When CoMnTeO6 (P4_2nm) is calculated with HSE, the calculated minimum vertical gap between the valence and conduction bands is 1.39 eV and the calculated electronic band gap Eg with SOC included is 1.12 eV. We ran r²SCAN on Sr3Ag3Zn2 (Cmcm) and found that its Ag 4d electron count per atom (filled states) is 9.9, its centre of gravity of the occupied Ag 4d states with respect to the Fermi energy is -5.07 eV, its Zn 3d electron count per atom (filled states) is 10 and its centre of gravity of the occupied Zn 3d states with respect to the Fermi energy is -7.49 eV. We ran HSE on Ca2Pd3PtSb4 (P-4m2) and found that its calculated electronic band gap Eg with SOC included is 0.00 eV. When InGa2N3 (Cmc2_1) is calculated with r²SCAN, the effective hole mass parallel to a is 1.4 m₀, the hole mass along the b-axis is 1.4 m₀ and the hole effective mass along [001] is 1.8 m₀. When perovskite lanthanum scandate is calculated with r²SCAN, the electron effective mass along the a axis is 1.2 m₀, the me* along b is 1.3 m₀ and the me* along c is 2.2 m₀. We ran r²SCAN+rVV10 on EuMnBi2 (I4/mmm) and found that its Eu 5d PDOS at EF (states/eV/Eu atom) is 0.034, its Eu 4f PDOS at EF (states/eV/Eu atom) is 0.69, its Mn 3d PDOS at EF (states/eV/Mn atom) is 0.026, its Bi 6s PDOS at EF (states/eV/Bi atom) is 0.003 and its Bi 6p PDOS at EF (states/eV/Bi atom) is 0.042. When NiV3O8 (C2) is calculated with r²SCAN+U, the net spin moment is 0.00 μB per atom. When Ba2BiPdO6 (C2/m) is calculated with r²SCAN, the hole effective mass along [001] is 1.7 m₀, the hole mass along the b-axis is 2.8 m₀ and the mh* (⊥ bc plane) is 30 m₀. We ran r²SCAN on YSi2 (P6/mmm) and found that its average partial charge on yttrium by Bader partitioning is 1.63 e and its average partial charge on silicon by Bader partitioning is -0.81 e. We ran r²SCAN on NbPd12In3 (P4/mmm) and found that its imaginary part of the interband dielectric function at 0.5 eV is 51, its imaginary part of the interband dielectric function at 0.75 eV is 46, its imaginary part of the interband dielectric function at 1 eV is 36, its imaginary part of the interband dielectric function at 1.25 eV is 39, its imaginary part of the interband dielectric function at 1.5 eV is 45 and its imaginary part of the interband dielectric function at 2 eV is 30. We ran r²SCAN on Pr6Fe13Pb (I4/mcm) and found that its Pr 5d PDOS at EF (states/eV/Pr atom) is 0.80, its Fe 3d PDOS at EF (states/eV/Fe atom) is 0.48, its Pb 6s PDOS at EF (states/eV/Pb atom) is 0.026 and its Pb 6p PDOS at EF (states/eV/Pb atom) is 0.29. When Ac2SF4 (R-3m) is calculated with r²SCAN, the me* is 0.73 m₀. When PbCu2SiS4 (P3_221) is calculated with r²SCAN, the calculated energy band gap is 1.56 eV. As measured, PbCu2SiS4 (α, trigonal) has a band gap of 1.69 eV. When Sc4TiAl3 (P4/mmm) is calculated with r²SCAN, the average QTAIM atomic volume of Sc is 13.1 Å^3, the average QTAIM atomic volume of Ti is 21.2 Å^3 and the average QTAIM atomic volume of Al is 28.4 Å^3. We ran r²SCAN on Mg2Rh4GaSn (P4/mmm) and found that its average partial charge on magnesium by Bader partitioning is 1.61 e, its average partial charge on rhodium by Bader partitioning is -1.05 e, its average partial charge on gallium by Bader partitioning is 0.45 e and its average partial charge on tin by Bader partitioning is 0.53 e. When BaInTaO5 (C2/c) is calculated with r²SCAN, the NN Ta–O separation is 1.98 Å, the NN In–O separation is 2.04 Å and the NN Ba–O separation is 2.70 Å. When K3Na2LiTeO6 (Cc) is calculated with r²SCAN + SOC, the r2SCAN gap with SOC is 3.11 eV. We ran r²SCAN on ScCr6Ge6 (Amm2) and found that its resistivity–mean free path product along the worst axis is 94.8 ×10⁻¹⁶ Ω m². We ran r²SCAN+U on BaCrF5 (C2/c) and found that its me* along c is 0.72 m₀ and its me* along b is 38 m₀. When ZnInGa3 (I4mm) is calculated with r²SCAN, the K0 is 57 GPa. We ran r²SCAN on BiTh2N2 (I4/mmm) and found that its shear modulus is 37.4 GPa, its Young's modulus (Y) is 95.9 GPa, its Poisson's ratio σ is 0.28, its ρ is 9.94 g/cm3, its bulk modulus B is 71.0 GPa and its universal elastic anisotropy index is 1.5. When it is measured, the density is 10.3 g/cm³ (U2N2Sb type, body-centered tetragonal, X-ray density). When BaSrIn4 (Imm2) is calculated with r²SCAN, the real part ε1 of the complex permittivity for 633 nm light is 7.6 and the imaginary permittivity ε″ at 633 nm is 35. When BiMnIrO6 (P42nm) is calculated with r²SCAN+U, the max. atomic-sphere spin moment ms is 3.62 μB and the energy difference E_non-AM − EAM between the most stable non-altermagnetic and altermagnetic orders is -4.8 meV per magnetic atom. We ran r²SCAN on Sc2Mg2Tc (I4/mmm) and found that its resistivity–mean free path product along the worst axis is 16.2 ×10⁻¹⁶ Ω m².